Hf₂Se₃ in Fddd by DFT-r2SCAN => formation energy -1.4 eV per atom
Sn₂LiN₃ in Cmc2₁ by DFT-HSE06 => calculated band gap 2.1 eV